According to r2SCANh, monoclinic Cu₂MnF₆ (copper manganese fluoride) (space group C2/m, no. 12) has a formation energy of -2.25 eV per atom.
At the r2SCAN level, Zn9Ga4Te11 (space group Pm) shows a formation energy of -0.48 eV per atom.
At the r2SCAN level, monoclinic CsTlZrTe₂Se (space group P2₁/c, no. 14) shows a formation energy of -1.14 eV per atom.
In experiments on (SF3)(BF4) (phase not stated), the formation enthalpy is -2025 kJ/mol (298 K). According to r2SCAN+rVV10, (SF3)(BF4) (space group P23) has a formation energy of -2.37 eV per atom.
According to r2SCAN+rVV10, trigonal Sc₅InSn₃Se₁₂ (scandium indium tin selenide) (space group P3m1, no. 156) has a formation energy of -1.30 eV per atom.
At the r2SCAN level, tetragonal HgAl₂SiSb₄ (space group I4̄2m, no. 121) shows a formation energy of -0.08 eV per atom.
According to r2SCAN, tetragonal Mn₂BiTe (manganese bismuth telluride) (space group I4/mmm, no. 139) has a formation energy of -0.16 eV per atom.
At the r2SCAN+rVV10 level, orthorhombic Mo₂C₈O₂NCl₄ (space group Amm2, no. 38) shows a formation energy of -0.68 eV per atom.